* BN (space group F-43m), Co on B's site, charge +1, spin 1/2, about Cs symmetry, nucleus: B with 4 N at 1.55 to 1.56 Å, 2.64 Å from the atom with the most spin, mean of 2 alike: r²SCAN on HSE06 geometries e²qQ/h for ¹¹B 0.39 MHz, spin density integrated over the atom's Voronoi cell 0.006 electrons